First-principles data

Cu$_{2}$MgGeTe$_{4}$ [I-42m], temperature: 900, bands: hse06, carriers: holes, doping: 19
functional: strained cells' levels (r2SCAN, without spin-orbit coupling)
holes' deformation potential: 1.6 eV

ordered Mg$_{0.5}$Zn$_{0.5}$Te$_{0.5}$S$_{0.5}$ [R3m]
functional: strained cells' levels (r2SCAN, without spin-orbit coupling)
holes' deformation potential: 3.1 eV

CsCuO$_{2}$ [Cmcm]
functional: strained cells' levels (r2SCAN, without spin-orbit coupling)
holes' deformation potential: 1.1 eV

ordered Cd$_{0.2}$Zn$_{0.8}$Te [P3m1]
functional: strained cells' levels (r2SCAN, without spin-orbit coupling)
holes' deformation potential: 3.1 eV

SbSe$_{2}$ [Cmc2$_{1}$]
functional: strained cells' levels (r2SCAN, without spin-orbit coupling)
holes' deformation potential: 1.8 eV

ThPtSn [F-43m]
functional: strained cells' levels (r2SCAN, without spin-orbit coupling)
holes' deformation potential: 1.6 eV

CaPb$_{3}$Te$_{4}$ [Cmmm]
functional: strained cells' levels (r2SCAN, without spin-orbit coupling)
holes' deformation potential: 2.1 eV

Bi$_{2}$Se$_{3}$ [Pnma]
functional: strained cells' levels (r2SCAN, without spin-orbit coupling)
holes' deformation potential: 1.9 eV

SnP$_{2}$Se$_{3}$S$_{3}$ [R3]
functional: strained cells' levels (r2SCAN, without spin-orbit coupling)
holes' deformation potential: 1.6 eV

ordered MgTe$_{0.75}$S$_{0.25}$ [Pmm2]
functional: strained cells' levels (r2SCAN, without spin-orbit coupling)
holes' deformation potential: 3.3 eV

Bi$_{2}$Ge$_{3}$O$_{9}$ [P6$_{3}$/m]
functional: strained cells' levels (r2SCAN, without spin-orbit coupling)
holes' deformation potential: 2.6 eV

Hg2WO4 [C2/c]
functional: strained cells' levels (r2SCAN, without spin-orbit coupling)
holes' deformation potential: 4.1 eV

SiTeS [P2$_{1}$/c]
functional: strained cells' levels (r2SCAN, without spin-orbit coupling)
holes' deformation potential: 0.6 eV

ordered CdSiAs$_{0.5}$P$_{1.5}$ [C2]
functional: strained cells' levels (r2SCAN, without spin-orbit coupling)
holes' deformation potential: 0.9 eV

Zn4(P2S6)3 [C2/m]
functional: strained cells' levels (r2SCAN, without spin-orbit coupling)
holes' deformation potential: 1.1 eV

LiI [P6$_{3}$mc]
functional: strained cells' levels (r2SCAN, without spin-orbit coupling)
holes' deformation potential: 1.6 eV

Ca$_{3}$SnTe$_{4}$ [R-3m], temperature: 600, bands: hse06, carriers: holes, doping: 19
functional: strained cells' levels (r2SCAN, without spin-orbit coupling)
holes' deformation potential: 1.4 eV

Sr$_{3}$InP$_{3}$ [Pnma]
functional: strained cells' levels (r2SCAN, without spin-orbit coupling)
holes' deformation potential: 2.0 eV

La3BiS6 [R-3]
functional: strained cells' levels (r2SCAN, without spin-orbit coupling)
holes' deformation potential: 0.4 eV

tetradymite Bi$_{2}$Te$_{2}$S
functional: strained cells' levels (r2SCAN, without spin-orbit coupling)
holes' deformation potential: 4.6 eV

ZrSnO4 [Cmmm]
functional: strained cells' levels (r2SCAN, without spin-orbit coupling)
holes' deformation potential: 2.0 eV

ordered AgGaTe$_{0.5}$S$_{1.5}$ [C2]
functional: strained cells' levels (r2SCAN, without spin-orbit coupling)
holes' deformation potential: 2.3 eV

NaSb [P2$_{1}$/c]
functional: strained cells' levels (r2SCAN, without spin-orbit coupling)
holes' deformation potential: 0.8 eV

MgHgSeS [P3m1]
functional: strained cells' levels (r2SCAN, without spin-orbit coupling)
holes' deformation potential: 1.7 eV

ZnAlAsS [R3m]
functional: strained cells' levels (r2SCAN, without spin-orbit coupling)
holes' deformation potential: 3.8 eV

CdSnP$_{2}$ chalcopyrite
functional: strained cells' levels (r2SCAN, without spin-orbit coupling)
holes' deformation potential: 1.4 eV

orthorhombic MgSiN$_{2}$ [Pna2$_{1}$]
functional: strained cells' levels (r2SCAN, without spin-orbit coupling)
holes' deformation potential: 3.5 eV

ordered BiSbTe$_{1.5}$Se$_{1.5}$ [R3m]
functional: strained cells' levels (r2SCAN, without spin-orbit coupling)
holes' deformation potential: 5.3 eV

Ca$_{3}$SbN [Pm-3m]
functional: strained cells' levels (r2SCAN, without spin-orbit coupling)
holes' deformation potential: 2.4 eV

wolframite-type MgWO4 [P2/c]
functional: strained cells' levels (r2SCAN, without spin-orbit coupling)
holes' deformation potential: 1.6 eV

PtSnSe [P2$_{1}$3], temperature: 600, bands: hse06, carriers: holes, doping: 19
functional: strained cells' levels (r2SCAN, without spin-orbit coupling)
holes' deformation potential: 2.1 eV

RuTeSe [P2$_{1}$3]
functional: strained cells' levels (r2SCAN, without spin-orbit coupling)
holes' deformation potential: 0.5 eV